Calculations on V7TiAl7BO28 (No. 1) with DFT-HSE06 yield a calculated bandgap of 2.43 eV. Calculations on ordered Mg0.75Zn0.25S (No. 121) with HSEsol yield a calculated bandgap of 4.12 eV.